1. oxygen vacancy with incorporated hydrogen near the interface between amorphous HfO₂ and the amorphous In₃GaZn₂O₈ beneath it, depth in a-HfO₂ = 2.0 Å, relative to interface 1: r2SCAN meta-GGA (remark: one site in one model; a lower structure may be missing; the passivant doesn't stay bonded at the defect; its depth differs with its charge; not checked against measurements) binding energy (positive if bound) relative to a free H atom (Fermi level at the VBM of amorphous In3GaZn2O8) 3.96 eV, binding energy (positive if bound) relative to a free H atom (Fermi level at mid-gap of amorphous In3GaZn2O8) 3.37 eV, binding energy (positive if bound) relative to a free H atom (Fermi level at the CBM of amorphous In3GaZn2O8) 2.78 eV
2. O vacancy with added H near the amorphous SiO₂/amorphous InGaZnO₄ interface (model 2), depth in a-InGaZnO₄ = 2.3 Å, relative to interface 1: HISS (remark: one site in one model; not checked against measurements) binding energy (positive if bound) relative to a free H atom (charge +1 before and after) 3.39 eV
3. substitutional aluminum (Al_Zn) with additional hydrogen near the a-HfO₂/a-InGaZn₄O₇ heterointerface, depth in a-InGaZn₄O₇ = 6.8 Å, relative to interface 1: HISS (remark: one site in one model; not checked against measurements) binding energy (positive if bound) relative to a free H atom (Fermi level at the VBM of amorphous InGaZn4O7) 5.27 eV, binding energy (positive if bound) relative to a free H atom (Fermi level at mid-gap of amorphous InGaZn4O7) 3.57 eV, binding energy (positive if bound) relative to a free H atom (Fermi level at the CBM of amorphous InGaZn4O7) 1.87 eV
4. Ga dangling bond (backed by three As) with added H near the interface of HfO2 on GaAs(110), d = 0.9 Å into GaAs, measured from interface 1 (HfO₂ on the upper (110) face of GaAs): r2SCAN meta-GGA (remark: one site in one model; a lower structure may be missing; not checked against measurements) binding energy (positive if bound) relative to a free H atom (charge 0 before and after) 3.15 eV, binding energy (positive if bound) relative to a free H atom (Fermi level at the VBM of GaAs) 2.43 eV, binding energy (positive if bound) relative to a free H atom (Fermi level at mid-gap of GaAs) 2.86 eV, binding energy (positive if bound) relative to a free H atom (Fermi level at the CBM of GaAs) 3.14 eV
5. an O vacancy with added H near the interface of amorphous Al2O3 on amorphous InGa3Zn2O8, 0.7 Å into the amorphous Al2O3 from interface 1: HSE06 hybrid DFT (remark: one site in one model; a lower structure may be missing; the passivant doesn't stay bonded at the defect; includes a wider rearrangement of the stack; not checked against measurements) binding energy (positive if bound) relative to a free H atom (Fermi level at the VBM of amorphous InGa3Zn2O8) 6.00 eV, binding energy (positive if bound) relative to a free H atom (Fermi level at mid-gap of amorphous InGa3Zn2O8) 4.57 eV, binding energy (positive if bound) relative to a free H atom (Fermi level at the CBM of amorphous InGa3Zn2O8) 3.14 eV
6. oxygen vacancy with incorporated hydrogen near the interface between amorphous Al₂O₃ and the amorphous In₃GaZn₂O₈ beneath it, depth in a-Al₂O₃ = 0.4 Å, relative to interface 2: HISS (remark: one site in one model; a nearby site is lower; a lower state of another sort isn't counted; includes a wider rearrangement of the stack; a lower structure may be missing; not checked against measurements) binding energy (positive if bound) relative to a free H atom (Fermi level at the CBM of amorphous In3GaZn2O8) 2.79 eV
7. substitutional tungsten (W_Ga) with additional hydrogen near the a-HfO₂/a-InGa₃Zn₂O₈ heterointerface, depth in a-InGa₃Zn₂O₈ = 1.5 Å, relative to interface 1: HISS (remark: one site in one model; includes a wider rearrangement of the stack; not checked against measurements) binding energy (positive if bound) relative to a free H atom (Fermi level at the CBM of amorphous InGa3Zn2O8) 3.27 eV
8. Ga dangling bond (backed by three N) with added H near the interface of SiO2 on the polar faces of Al0.25Ga0.75N, in Al₀.₂₅Ga₀.₇₅N, 0.5 Å from the metal-polar Al₀.₂₅Ga₀.₇₅N(0001)/SiO₂ interface (no. 1): r2SCAN meta-GGA (remark: one site in one model; a lower structure may be missing; a nearby site is lower; a lower state of another sort isn't counted; not checked against measurements) binding energy (positive if bound) relative to a free H atom (charge +1 before and after) 1.17 eV
9. oxygen vacancy with incorporated hydrogen near the interface between amorphous Al₂O₃ and the amorphous InGaZnO₄ beneath it, depth in a-InGaZnO₄ = 2.4 Å, relative to interface 1: HSE06 hybrid DFT (remark: one site in one model; not checked against measurements) binding energy (positive if bound) relative to a free H atom (charge +1 before and after) 3.53 eV
10. oxygen vacancy with incorporated hydrogen near the interface between amorphous Al₂O₃ and the amorphous SiO₂ beneath it, depth in a-Al₂O₃ = 1.2 Å, relative to interface 1: HSE06 hybrid DFT (remark: one site in one model; a nearby site is lower; a lower state of another sort isn't counted; includes a wider rearrangement of the stack; a lower structure may be missing; not checked against measurements) binding energy (positive if bound) relative to a free H atom (Fermi level at mid-gap of amorphous Al2O3) 2.58 eV
11. SiO2 on Si0.75Ge0.25(110) strained to Si, Si dangling bond (backed by three Si, a centre of the Pb family) with added H near the interface, 0.8 Å into the Si0.75Ge0.25 from interface 2: HSE06 hybrid DFT (remark: one site in one model; a lower structure may be missing; this method missed its lab check) binding energy (positive if bound) relative to a free H atom (charge 0 before and after) 3.35 eV, binding energy (positive if bound) relative to a free H atom (Fermi level at the VBM of Si0.75Ge0.25) 3.35 eV, binding energy (positive if bound) relative to a free H atom (Fermi level at mid-gap of Si0.75Ge0.25) 3.35 eV, binding energy (positive if bound) relative to a free H atom (Fermi level at the CBM of Si0.75Ge0.25) 3.31 eV
12. Si₂N dangling-bond center near the Si(001)–Si₃N₄ interface after H addition, depth in a-Si₃N₄ = 1.4 Å, relative to interface 2: r2SCAN meta-GGA (remark: one site in one model; a lower structure may be missing; not checked against measurements) binding energy (positive if bound) relative to a free H atom (Fermi level at the VBM of Si) 4.20 eV, binding energy (positive if bound) relative to a free H atom (Fermi level at mid-gap of Si) 3.82 eV, binding energy (positive if bound) relative to a free H atom (Fermi level at the CBM of Si) 3.44 eV
13. oxygen vacancy with incorporated hydrogen near the interface between amorphous HfO₂ and the amorphous InGaZnO₄ beneath it, depth in a-HfO₂ = 1.1 Å, relative to interface 1: r2SCAN meta-GGA (remark: one site in one model; a nearby site is lower; a lower state of another sort isn't counted; a lower structure may be missing; the passivant doesn't stay bonded at the defect; includes a wider rearrangement of the stack; not checked against measurements) binding energy (positive if bound) relative to a free H atom (Fermi level at the VBM of amorphous InGaZnO4) 6.76 eV, binding energy (positive if bound) relative to a free H atom (Fermi level at mid-gap of amorphous InGaZnO4) 6.01 eV, binding energy (positive if bound) relative to a free H atom (Fermi level at the CBM of amorphous InGaZnO4) 5.25 eV
14. In on Si's site with added H near the interface of HfO2/SiO2 on Si0.75Ge0.25(001) strained to Si, d = 3.0 Å into Si₀.₇₅Ge₀.₂₅, measured from interface 1 (SiO₂ on the upper (001) face of Si₀.₇₅Ge₀.₂₅): HSE06 hybrid DFT (remark: one site in one model; not checked against measurements) binding energy (positive if bound) relative to a free H atom (charge 0 before and after) 2.18 eV, binding energy (positive if bound) relative to a free H atom (Fermi level at the VBM of Si0.75Ge0.25) 2.18 eV, binding energy (positive if bound) relative to a free H atom (Fermi level at mid-gap of Si0.75Ge0.25) 1.85 eV, binding energy (positive if bound) relative to a free H atom (Fermi level at the CBM of Si0.75Ge0.25) 1.40 eV
15. near-interface Si dangling bond (Ge, O and Si back bonds) with extra H in HfO₂/SiO₂/Si₀.₅Ge₀.₅(001) (Si₀.₅Ge₀.₅ strained to Si), 0.4 Å into Si₀.₅Ge₀.₅ from interface 4, bottom Si₀.₅Ge₀.₅ (001) face / SiO₂: r2SCAN meta-GGA (remark: one site in one model; a lower structure may be missing; the same calculation in HSE06 missed its lab check) binding energy (positive if bound) relative to a free H atom (charge 0 before and after) 3.65 eV, binding energy (positive if bound) relative to a free H atom (Fermi level at the VBM of Si0.5Ge0.5) 3.65 eV, binding energy (positive if bound) relative to a free H atom (Fermi level at mid-gap of Si0.5Ge0.5) 3.65 eV, binding energy (positive if bound) relative to a free H atom (Fermi level at the CBM of Si0.5Ge0.5) 3.54 eV
16. N on C's site with added H near the interface of SiO2 on 4H-SiC(11-20), d = 2.4 Å into 4H-SiC from interface 1: r2SCAN meta-GGA (remark: one site in one model; not checked against measurements) binding energy (positive if bound) relative to a free H atom (charge +1 before and after) 1.77 eV
17. As dangling bond (backed by one As, one Ga and one In) with added H near the interface of Al2O3 on As-terminated In0.5Ga0.5As(001), within In₀.₅Ga₀.₅As at 1.3 Å from interface 2, formed by Al₂O₃ and the lower In₀.₅Ga₀.₅As(001) surface terminated by arsenic: HISS (remark: one site in one model; the defect moves or rebonds away from this site; a lower structure may be missing; not checked against measurements) binding energy (positive if bound) relative to a free H atom (Fermi level at the VBM of In0.5Ga0.5As) 2.99 eV
18. N on O's site with added H near the interface of amorphous Al2O3 on bixbyite In2O3(001), 2.5 Å into the bixbyite In2O3 from interface 1: HISS (remark: one site in one model; the passivant doesn't stay bonded at the defect; its depth differs with its charge; not checked against measurements) binding energy (positive if bound) relative to a free H atom (charge +1 before and after) 4.49 eV, binding energy (positive if bound) relative to a free H atom (Fermi level at mid-gap of bixbyite In2O3) 3.61 eV
19. O vacancy with added H near the interface of Al2O3 on GaN(0001), 0.8 Å into amorphous Al₂O₃ from interface 1 (Ga face, (0001), of GaN): r2SCAN meta-GGA (remark: one site in one model; not checked against measurements) binding energy (positive if bound) relative to a free H atom (charge +1 before and after) 3.63 eV, binding energy (positive if bound) relative to a free H atom (Fermi level at the CBM of GaN) 2.56 eV
20. an O dangling bond (backed by one Si) with added H near the interface of SiO2 on Si(001) (model 4), 7.4 Å into the amorphous SiO2 from interface 1: r2SCAN meta-GGA (remark: one site in one model; a lower structure may be missing; the same calculation in HSE06 missed its lab check) binding energy (positive if bound) relative to a free H atom (Fermi level at the VBM of Si) 5.21 eV, binding energy (positive if bound) relative to a free H atom (Fermi level at mid-gap of Si) 4.84 eV, binding energy (positive if bound) relative to a free H atom (Fermi level at the CBM of Si) 4.46 eV
21. an In dangling bond (backed by two P and one O) with added H near the interface of Al2O3 on In-terminated InP(001), 0.4 Å into the InP from interface 1, the upper cation-terminated (001) face of InP against Al2O3: HSE06 hybrid DFT (remark: one site in one model; a lower structure may be missing; not checked against measurements) binding energy (positive if bound) relative to a free H atom (charge 0 before and after) 2.76 eV, binding energy (positive if bound) relative to a free H atom (Fermi level at the CBM of InP) 2.76 eV
22. substitutional germanium (Ge_Zn) with additional hydrogen near the a-Al₂O₃/a-InGaZn₄O₇ heterointerface, depth in a-InGaZn₄O₇ = 2.3 Å, relative to interface 1: r2SCAN meta-GGA (remark: one site in one model; its depth differs with its charge; not checked against measurements) binding energy (positive if bound) relative to a free H atom (Fermi level at the VBM of amorphous InGaZn4O7) 3.32 eV, binding energy (positive if bound) relative to a free H atom (Fermi level at mid-gap of amorphous InGaZn4O7) 2.66 eV, binding energy (positive if bound) relative to a free H atom (Fermi level at the CBM of amorphous InGaZn4O7) 2.00 eV
23. a C dangling bond (backed by three Si) with added H near the interface of Al2O3 on 4H-SiC(0001), 1.1 Å into the 4H-SiC from interface 2, the C face, (000-1), of 4H-SiC against Al2O3: r2SCAN meta-GGA (remark: one site in one model; a lower structure may be missing; the same calculation in HSE06 missed its lab check) binding energy (positive if bound) relative to a free H atom (charge 0 before and after) 4.16 eV, binding energy (positive if bound) relative to a free H atom (Fermi level at the VBM of 4H-SiC) 4.16 eV, binding energy (positive if bound) relative to a free H atom (Fermi level at mid-gap of 4H-SiC) 3.79 eV, binding energy (positive if bound) relative to a free H atom (Fermi level at the CBM of 4H-SiC) 2.49 eV
24. substitutional gallium (Ga_In) with additional hydrogen near the a-HfO₂/a-In₂O₃ heterointerface, depth in a-In₂O₃ = 3.1 Å, relative to interface 1: HISS (remark: one site in one model; not checked against measurements) binding energy (positive if bound) relative to a free H atom (charge +2 before and after) 3.55 eV, binding energy (positive if bound) relative to a free H atom (charge +1 before and after) 4.97 eV, binding energy (positive if bound) relative to a free H atom (Fermi level at the VBM of amorphous In2O3) 6.20 eV, binding energy (positive if bound) relative to a free H atom (Fermi level at mid-gap of amorphous In2O3) 4.72 eV, binding energy (positive if bound) relative to a free H atom (Fermi level at the CBM of amorphous In2O3) 3.42 eV
25. silicon dangling bond with three silicon neighbors after hydrogen addition, close to the interface of HfO₂ with Si(001), 0.6 Å inside the Si from interface 1, where its top (001) surface meets HfO₂: HSE06 hybrid DFT (remark: one site in one model; a nearby site is lower; a lower state of another sort isn't counted; a lower structure may be missing; this method missed its lab check) binding energy (positive if bound) relative to a free H atom (Fermi level at the VBM of Si) 3.24 eV
26. N dangling bond (backed by three Ga) with added H near the interface of SiO2 on GaN(1-100), located in GaN, interface 2 at a distance of 0.9 Å: HISS (remark: one site in one model; a lower structure may be missing; not checked against measurements) binding energy (positive if bound) relative to a free H atom (charge 0 before and after) 4.99 eV, binding energy (positive if bound) relative to a free H atom (Fermi level at the VBM of GaN) 4.99 eV, binding energy (positive if bound) relative to a free H atom (Fermi level at mid-gap of GaN) 4.93 eV, binding energy (positive if bound) relative to a free H atom (Fermi level at the CBM of GaN) 2.90 eV
27. Si dangling bond (backed by two N and one O) with added H near the interface of SiO2 on Si3N4, depth in a-Si₃N₄ = 0.7 Å, relative to interface 2: HISS (remark: one site in one model; its depth differs with its charge; a lower structure may be missing; not checked against measurements) binding energy (positive if bound) relative to a free H atom (Fermi level at the VBM of amorphous Si3N4) 1.71 eV
28. O vacancy with added H near the interface of La-doped HfO2/SiO2 on Si(001), 0.2 Å into the amorphous HfO2 from interface 2, the first interface of SiO2 with HfO2: r2SCAN meta-GGA (remark: one site in one model; includes a wider rearrangement of the stack; a lower structure may be missing; not checked against measurements) binding energy (positive if bound) relative to a free H atom (Fermi level at mid-gap of Si) 1.97 eV, binding energy (positive if bound) relative to a free H atom (Fermi level at the CBM of Si) 2.35 eV
29. N vacancy with added H near the interface of pseudomorphic Al0.25Ga0.75N on GaN(0001), interface 1 (Al₀.₂₅Ga₀.₇₅N on Ga-polar GaN(0001)), 1.6 Å into the GaN: HSE06 hybrid DFT (remark: one site in one model; the passivant doesn't stay bonded at the defect; not checked against measurements) binding energy (positive if bound) relative to a free H atom (charge +2 before and after) 3.33 eV, binding energy (positive if bound) relative to a free H atom (Fermi level at the VBM of GaN) 2.83 eV, binding energy (positive if bound) relative to a free H atom (Fermi level at mid-gap of GaN) 2.13 eV
30. O vacancy with added H near the Al₂O₃/Si(001) interface, 0.2 Å into the amorphous Al2O3 from interface 1, the upper (001) face of Si against Al2O3: HISS (remark: one site in one model; its depth differs with its charge; not checked against measurements) binding energy (positive if bound) relative to a free H atom (Fermi level at the CBM of Si) 1.76 eV